Computed values

We ran r²SCAN on ZrCuSiAs(100) surface [No. 129] (t_film = 5.5 Å) and found that its density of electronic states g(E) within roughly 0.2 eV on either side of the Fermi level is 0.564 states/eV per atom.

When a (110)-oriented surface of Fe-Co-Al compound Fe₃Co₂Al [No. 123] (t_film = 5.9 Å) is calculated with PBEsol, the density of electronic states g(E) within roughly 0.2 eV on either side of the Fermi level is 0.962 states/eV per atom, the spin polarization around the Fermi energy is -64.00 % and the maximum atom-resolved spin moment is 2.858 μB.

When IrWO₅ (iridium tungsten oxide) [No. 38] is calculated with PBEsol, the density of electronic states g(E) within roughly 0.2 eV on either side of the Fermi level is 0.247 states/eV per atom.

When AuGa2 [Fm-3m] is calculated with r²SCAN, the density of electronic states g(E) within roughly 0.2 eV on either side of the Fermi level is 0.288 states/eV per atom and the mean carrier speed at the Fermi energy is 11.61 10⁵ m/s.

When L12 NbZn₃(111) surface (t_film = 4.5 Å) is calculated with r²SCAN, the density of electronic states g(E) within roughly 0.2 eV on either side of the Fermi level is 0.813 states/eV per atom.

We ran PBE on a (001)-oriented film of NiSi (nickel monosilicide) (film thickness ~8 Å) and found that its density of electronic states g(E) within roughly 0.2 eV on either side of the Fermi level is 0.524 states/eV per atom.

When hexagonal close-packed palladium is calculated with PBEsol, the density of electronic states g(E) within roughly 0.2 eV on either side of the Fermi level is 2.430 states/eV per atom.

We ran PBEsol on tetragonal tungsten silicide(001) surface [No. 139] (t_film = 7.8 Å) and found that its density of electronic states g(E) within roughly 0.2 eV on either side of the Fermi level is 0.614 states/eV per atom.

We ran r²SCAN on C40 tantalum disilicide(0001) surface [No. 181] (t_film = 4.4 Å) and found that its density of electronic states g(E) within roughly 0.2 eV on either side of the Fermi level is 0.542 states/eV per atom.

When CsCl-type rhodium aluminide(110) surface (t_film = 12.7 Å) is calculated with optB86b-vdW, the density of electronic states g(E) within roughly 0.2 eV on either side of the Fermi level is 0.325 states/eV per atom.

We ran PBE on the (11-20) surface of WMoN2 [P63/mmc] (4.3 Å film) and found that its density of electronic states g(E) within roughly 0.2 eV on either side of the Fermi level is 0.546 states/eV per atom.

We ran LDA on Ta2SSe3 [Pm] and found that its density of electronic states g(E) within roughly 0.2 eV on either side of the Fermi level is 0.721 states/eV per atom.

We ran RPBE on TaNbAsP(010) surface [No. 44] (t_film = 6.8 Å) and found that its density of electronic states g(E) within roughly 0.2 eV on either side of the Fermi level is 0.585 states/eV per atom.

When a (110)-oriented surface of TiPdSi₂ (titanium palladium silicide) [No. 26] (t_film = 8.8 Å) is calculated with revPBE, the density of electronic states g(E) within roughly 0.2 eV on either side of the Fermi level is 0.546 states/eV per atom.

We ran PBEsol on a (001)-oriented surface of Li₄RhH₄ (lithium rhodium hydride) [No. 87] (t_film = 6.0 Å) and found that its density of electronic states g(E) within roughly 0.2 eV on either side of the Fermi level is 0.184 states/eV per atom.

We ran PBE on a (10-10)-oriented film of ZrN (zirconium(III) nitride) (t ≈ 8 Å, outermost Zr atoms replaced with Ti) and found that its density of electronic states g(E) within roughly 0.2 eV on either side of the Fermi level is 0.359 states/eV per atom.

We ran PBE on a (100)-oriented surface of NiSi₂ (nickel disilicide) [No. 140] (t_film = 11.0 Å) and found that its density of electronic states g(E) within roughly 0.2 eV on either side of the Fermi level is 0.313 states/eV per atom.

We ran rev-vdW-DF2 on the (100) surface of HfSiO [P4/nmm] (4.9 Å film) (remark: doubtful) and found that its density of electronic states g(E) within roughly 0.2 eV on either side of the Fermi level is 0.278 states/eV per atom.

When a (001)-oriented surface of CoAl (cobalt monoaluminide) [No. 12] (t_film = 7.8 Å) is calculated with PBEsol, the density of electronic states g(E) within roughly 0.2 eV on either side of the Fermi level is 0.831 states/eV per atom, the spin polarization around the Fermi energy is -12.02 % and the maximum atom-resolved spin moment is 0.466 μB.

When NbSiAs [P4/nmm] is calculated with PBEsol, the density of electronic states g(E) within roughly 0.2 eV on either side of the Fermi level is 0.200 states/eV per atom.

We ran LDA on a (010)-oriented surface of NaLiTi₂O₄ (sodium lithium titanium oxide) [No. 12] (t_film = 5.8 Å) and found that its density of electronic states g(E) within roughly 0.2 eV on either side of the Fermi level is 0.368 states/eV per atom.

We ran LDA on LaAgAl3 [I4mm] and found that its density of electronic states g(E) within roughly 0.2 eV on either side of the Fermi level is 0.282 states/eV per atom.

We ran r2SCAN+D4 on Ga3NAs2 [Imm2] and found that its density of electronic states g(E) within roughly 0.2 eV on either side of the Fermi level is 0.017 states/eV per atom.

When the (010) surface of TiW [Cmmm] (4.5 Å film) is calculated with PBE, the density of electronic states g(E) within roughly 0.2 eV on either side of the Fermi level is 1.659 states/eV per atom.